Formula & Symmetry & System & Functional & Result \\
\hline
LuScO3 & No. 156 & [1-100] axis strained uniaxially by -3% & GGA-PBEsol & mean transverse strain 1.735 % \\
FeCoPd & P3m1 & - & GGA-PBE & volume 13.0 Å³/atom \\